Calculated properties

Calculations on LaCu2Si2 (I4/mmm) with r2SCAN yield a ρ_calc of 6.28 g/cc, an energy of cohesion of 4.83 eV atom⁻¹ and a Fermi-level density of states of 0.28 per eV per atom.
With r²SCAN+U, we obtain for Gd3FeO6 (#36) a ρ_calc of 7.45 g/cc and a decomposition energy (negative if stable) of 9 meV per atom.